Relaxed structures from a DFT study of H on P's site in Ga3AlP4 (P-43m)

They can include metastable forms and reference structures, such as a clean host or a free molecule. Learned potentials proposed many of the starting structures, and made any amorphous part.

A periodic cell (Al6Ga18HP23, charge -2), relaxed in DD-RSH-CAM:
48
Lattice="-5.4595 -5.4595 5.4595 -5.4595 5.4595 5.4595 -5.4595 0 -10.9189" pbc="T T T"
P -6.678 -1.175 -9.609
Ga -8.173 0.007 -8.202
P -6.863 1.381 -6.804
Ga -8.557 -3.048 -5.549
Al -5.563 -0.056 -5.453
Ga -8.228 2.759 -5.49
Al -10.554 -4.8 -5.088
P -6.986 -1.51 -4.208
P -4.106 1.303 -4.119
P -9.576 1.378 -4.119
Ga -11.013 -3.062 -3.101
Ga -5.518 -2.718 -2.795
Ga -8.24 -0.08 -2.789
Ga -5.447 2.688 -2.761
Ga -10.942 2.764 -2.77
Ga -13.657 0.014 -2.717
Ga -2.679 0.026 -2.69
P -9.671 -1.517 -1.552
P -4.117 -1.35 -1.383
P -6.852 1.327 -1.402
P -12.266 1.392 -1.409
P -9.574 4.054 -1.307
P -15.057 -1.165 -1.209
Ga -8.276 -2.733 -0.082
Al -10.92 -0.057 -0.131
Al -5.464 0.037 -0.001
Ga -8.184 2.701 0.018
P -12.223 -1.411 1.322
P -6.887 -1.345 1.293
P -9.596 1.325 1.318
P -4.1 1.421 1.371
P -6.797 4.112 1.367
H -14.604 0.524 1.741
Ga -5.521 -2.677 2.705
Ga -8.209 0.026 2.713
Ga -13.591 -0.165 2.77
Ga -5.405 2.837 2.813
P -4.136 -1.309 4.033
P -9.594 -1.342 4.07
P -12.303 1.351 4.069
P -6.835 1.419 4.08
P -6.764 -4.067 4.154
Ga -8.197 -2.685 5.419
Al -5.488 0.022 5.431
Al -10.908 0.049 5.46
Ga -8.12 2.842 5.491
P -6.875 -1.312 6.793
P -9.547 1.432 6.818

A periodic cell (Al6Ga18HP23, charge -1, atomic moments summing to 0.5 μB), relaxed in r2SCAN:
48
Lattice="-5.4595 -5.4595 5.4595 -5.4595 5.4595 5.4595 -5.4595 0 -10.9189" pbc="T T T"
P -6.659 -1.232 -9.584
Ga -8.157 -0.048 -8.19
P -9.534 -1.406 -6.83
P -6.884 1.318 -6.741
Ga -8.408 -3.098 -5.466
Al -10.894 -0.02 -5.482
Al -5.481 -0.097 -5.443
Ga -8.209 2.726 -5.438
Al -10.469 -5.078 -5.188
P -6.921 -1.527 -4.175
P -4.075 1.299 -4.093
P -9.566 1.351 -4.088
H -10.683 -3.864 -3.779
Ga -8.183 -0.076 -2.796
Ga -5.439 2.689 -2.752
Ga -11.14 -2.741 -2.698
Ga -2.648 -0.004 -2.682
Ga -10.918 2.741 -2.733
P -9.57 -1.456 -1.443
P -4.078 -1.37 -1.372
P -12.246 1.339 -1.411
P -6.831 1.322 -1.399
P -9.527 4.088 -1.389
P -15.002 -1.286 -1.288
Ga -8.196 -2.801 -0.052
Al -10.901 -0.048 -0.055
Al -5.452 -0.002 0.002
Ga -8.169 2.726 -0.016
P -12.234 -1.412 1.337
P -6.85 -1.389 1.327
P -9.548 1.343 1.334
P -4.069 1.365 1.379
P -6.777 4.101 1.353
Ga -13.753 0.001 2.501
Ga -5.472 -2.716 2.72
Ga -8.182 -0.001 2.713
Ga -10.934 2.711 2.705
Ga -5.417 2.773 2.766
P -12.322 1.303 4.004
P -9.544 -1.384 4.073
P -6.798 1.373 4.088
P -6.702 -4.108 4.174
Ga -8.167 -2.749 5.431
Al -10.899 0.023 5.417
Ga -8.095 2.804 5.472
P -6.877 -1.327 6.797
P -9.53 1.412 6.8
Ga -8.204 0.013 8.182
